PBEsol gives a thin (001)-oriented layer of Sn1 Ta1 (about 11 Å thick, with lead in place of the outermost tin) a density of states within about 0.2 eV of the Fermi energy of 0.488 states/eV per atom.
LDA predicts that Ge(B) (site 1 of 6) in As1 B8 N3 P4 [Pmm2] (1 in every 32 substituted) has a theoretical energy gap between occupied and unoccupied states of 0.000 eV.